Computed values

Cd₇Al₅Mn₂ in C2; DFT-r2SCAN; volume: 19.1 Å³ per atom
Ba2MnSi3 in Fmmm; DFT-HSE06; volume: 26.9 Å³ per atom